First-principles data

Compound & System & Theory & Remark & Result \\
\hline
Al(C2H5)2(hfac) adsorbed on Al/Cu-terminated θ-CuAl2(101) & hfac: hexafluoroacetylacetonate & r2SCAN+rVV10//rev-vdW-DF2 & the same calculation in rev-vdW-DF2 missed its lab check on binding energies & harmonic free energy of adsorption at 10 Pa (200 °C) -0.51 eV; harmonic free energy of adsorption at 10 Pa (300 °C) -0.18 eV; harmonic free energy of adsorption at 10 Pa (400 °C) 0.15 eV \\
rhenium at the Σ9 (114)[1-10] symmetric tilt grain boundary in bcc tungsten & solute coverage of one atom per 0.85 nm² & r2SCAN meta-GGA & not checked against measurements & free-surface segregation energy from a substitutional site in bulk W (negative if bound) (solute at its most stable site on either fracture surface) -0.42 eV \\
wurtzite Zn0.67Mg0.33O:Ga with 4.17% cation-site substitution and 2.08% of cation sites vacant for charge compensation & stress-free, single Zn29Mg16Ga2O48 special quasirandom structure, lowest-barrier path found without constraints for polarization reversal in 48 formula units & r2SCAN+rVV10 & not checked against measurements & switching barrier 33.8 meV per formula unit \\
gas-phase protolysis Nb((CH3)3CN)(N(CH3)2)3 + H2O2 → Nb((CH3)3CN)(N(CH3)2)2(OOH) + HN(CH3)2 & - & transition-state theory with Eckart tunneling on PBE0-D3(BJ)//ωB97X-D3(BJ) & the same calculation in ωB97M-V missed its lab check on rates; part of the path wasn't followed, so the barrier may be higher; overstated, as the saddle lies below the reactants & log10 of the rate constant in cm³ molecule⁻¹ s⁻¹ (100 °C, high-pressure limit) -10.8; log10 of the rate constant in cm³ molecule⁻¹ s⁻¹ (200 °C, high-pressure limit) -11.7; log10 of the rate constant in cm³ molecule⁻¹ s⁻¹ (300 °C, high-pressure limit) -12.2; log10 of the rate constant in cm³ molecule⁻¹ s⁻¹ (400 °C, high-pressure limit) -12.6 \\
gas-phase dissociative electron attachment e⁻ + Ti(NMe2)3(OSiH3) → Ti(NMe2)2(OSiH3)⁻ + NMe2 & - & r2SCAN-D4//ωB97X-D3(BJ) & not checked against measurements; a ground state's spin is unsure & thermochemical threshold energy at 0 K 3.12 eV \\
(010)-oriented β-Ga2O3 with a hydroxylated surface, 5.8 terminal and 5.8 bridge-bonded OH per nm² & reaction O-H* + In(acac)3 → O-In(acac)2* + Hacac (first ligand exchange), 1.37 nm² supercell & HSE06-D3(BJ)//r2SCAN+rVV10 & r2SCAN+rVV10 missed its lab check on barriers; crowded by its periodic images; the saddle may be that of another motion & activation barrier (from the adsorbed state) 0.68 eV; transition-state energy (relative to the separated reactants) -1.29 eV; reverse barrier (from the adsorbed state) 0.85 eV \\
Ni monomer at a close-packed step on Ag(100) & - & RPBE & the same calculation in r2SCAN+rVV10 missed its lab check on barriers; the adatom is metastable, as it's lower once it enters or rearranges the surface; functionals disagree on its spin & hopping barrier on the upper terrace 0.729 eV; hopping barrier along the step's foot 0.466 eV; barrier for descending the step by a hop, from its upper edge 0.841 eV; Ehrlich-Schwoebel barrier by a hop (descent saddle less terrace saddle) 0.128 eV; barrier for descending the step by exchange, from its upper edge 0.208 eV; Ehrlich-Schwoebel barrier by exchange (descent saddle less terrace saddle) -0.506 eV \\
first transition state in the aqueous cleavage of the Ti-O bond of TiF3-OSi(OH)3 (a cluster model of a silicate of Ti) by HF2⁻ & 3 further explicit waters, etchant at 1 mol/L, a path on which the metal first binds the new group; at this point: Ti-F forms and H transfer & B3LYP-D4/C-PCM & - & Ti-O distance (bond to the leaving group) 1.812 Å; magnitude of the imaginary frequency 92 cm-1; Ti-F distance (forming bond) 2.882 Å; angle between the forming bond and the bond to the leaving group 74 degrees \\